Computed values

ZnInPO (Pmc21), -2.25% uniaxial strain along [100]
functional: WC
DOS within ~0.2 eV of E_F: 0.096 states/eV per atom

1T-VSe₂, at 0.5 gigapascals
functional: r2SCAN+rVV10
DOS within ~0.2 eV of E_F: 0.519 states/eV per atom
average v_F: 1.747 10⁵ m/s
near-E_F spin polarization: 83.82 %
largest on-site spin moment: 1.319 μB